When an O atom (bonded to 1 In and 2 Zn at 1.89 to 2.07 Å) in a-InGaZnO<sub>4</sub> cooled at a rate of 270 × 10¹² K/s (defect-free, quenched sample 7) is calculated with HSE06 on r2SCAN geometries (remark: such values missed their lab check; a learned potential made the glass), the C_Q(¹⁷O) is 3.98 MHz.